Within r²SCAN, a neutral N interstitial (Nᵢ) in tetragonal CaPtN in P4₂/mmc (24-atom cell) is found to have a max. displacement of host atoms of 0.292 Å.

monoclinic Mn₂FePtNi₈ in Cm was studied in HSE12s (remark: doubtful: the run may have ended in a false, metastable or unconverged electronic or spin state), where its magnetic moment per atom equals 1.68 Bohr magnetons per atom.

Within mBEEF, a Li-for-Si substitution (LiSi) in tetragonal Nb₃Si₂ in P4/mbm (12.5% Li) is found to have an electronic density of states near the Fermi level (within about 0.4 eV) of 0.455 states/eV per atom.

Within TM, Ge substituting for Te in 2H-WTe2 in P63/mmc (1 in 16) (remark: doubtful: it includes the strain energy of another functional's geometry) is found to have a substitution energy of 1.85 eV.

Within r²SCAN, LaCrCl3F3 in Fmm2 is found to have a volume of 25.0 Å³ per atom.

A neutral Ni antisite on the Pd site (NiPd) in cubic MnPdNi₄ in F-43m (24-atom cell) was studied in GGA-PBEsol, where its electronic density of states near the Fermi level (within about 0.4 eV) equals 1.506 states/eV per atom, its near-E_F spin polarization equals -26.19 %, its total spin moment per cell equals 21.88 Bohr magnetons and its max. atomic spin moment m_s equals 3.677 Bohr magnetons.

Within HSE06, a Cl-for-Br substitution (ClBr) in a sheet of Sr₂SeBr₂ (1 in 14) (remark: doubtful) is found to have an E_vac − E_CBM of 2.86 eV.

monoclinic Sc₂Ni₆Si in C2/m was studied in r²SCAN, where its lattice parameter a equals 8.547 Å, its cell length b equals 5.032 Å, its lattice parameter c equals 5.522 Å, its density ρ equals 6.753 g/cc, its mean nearest-neighbor separation equals 2.355 Å and its conventional unit cell angle β equals 103.2 deg.

the rhombohedral Ca₂Y₂Au₃(0001) surface in R-3m (16.3 Å film) was studied in r²SCAN, where its E_surf equals 0.91 J/m².

Within HSE06, a neutral Al antisite on the La site (AlLa) in tetragonal LaTiAlGe₂ in I-4m2 (25-atom cell, from the pure elements) (remark: doubtful: it includes the strain energy of another functional's geometry) is found to have an E_f of 4.00 eV.

Within r²SCAN+rVV10, the (11-20) surface of trigonal Ca₃N₂ (calcium nitride) in P-3m1 (7.7 Å film) is found to have an E_surf of 1.23 J/m².

A Mg-for-Sn substitution (MgSn) in chalcopyrite zinc tin phosphide in I-42d (1 in 10) was studied in OFR2 (remark: doubtful: the moment doesn't fit the electron count, so bands are partly filled on this k-mesh), where its total spin moment per cell equals 0.792 Bohr magnetons and its max. atomic spin moment m_s equals 0.036 Bohr magnetons.

Within HSE06, the monoclinic YInSe₃(100) surface in P2₁/m (20.9 Å film) is found to have an E_vac − E_CBM of 3.69 eV.

Within r²SCAN+rVV10+SOC, the (11-20) surface of ZnInF6 in R-3 (5.3 Å film) is found to have an electronic density of states near the Fermi level (within about 0.2 eV) of 1.021 states/eV per atom.

Within r²SCAN, Sn substituting for Sb in Al8PAs6Sb in Pmm2 (1 in 4) (remark: doubtful) is found to have a substitution energy of 1.85 eV.

A Mo-for-vanadium substitution (Mo(V)) in cubic VRh₃ in Pm-3m (1 in 8) was studied in PET-OMAD-S (machine-learned potential), where its substitution energy equals 0.65 eV.